Simulation summary

formula; case; theory; remark; median activation energy of permeability for 5 model cells (peak of the lowest-barrier path across the glass, gas-phase reference) [eV]; migration barrier from the lowest-energy site to the highest saddle point on the most favorable path through the glass, median across 5 simulation cells [eV]
amorphous SiO2 of ordinary density, built by bond switching; one CH4 molecule; PBE0-D3(BJ) on r2SCAN+rVV10 geometries; "not checked against measurements; the glass is a bond-switching model"; 1.33; 1.63